First-principles data

a free-standing (011) film of 8 cation layers cut from polar orthorhombic (Pca21) ZrO2 (polar axis c, at +1.5% biaxial strain, bare, faces named by its polarization as cut) was studied in r2SCAN on r2SCAN+rVV10 geometries (remark: not checked against measurements), where its E_rel of the parent bulk at equal strain (ref. unstrained bulk m-phase, P21/c) equals 60.4 meV per cation.